Calculated properties

Formula; Case; Method; Remark; Isotropic ³¹P hyperfine coupling a [MHz]; Axial ³¹P hyperfine coupling b (A∥ = a + 2b) [MHz]
cubic gallium phosphide; Hf_Ga, charge 0, spin 1/2, about D2 symmetry, nucleus: P with 4 Ga at 2.35 to 2.36 Å, 5.97 Å from the atom with the most spin, mean of 4 alike; HSE06; the isotropic part lacks core polarization; 6.78; 0.64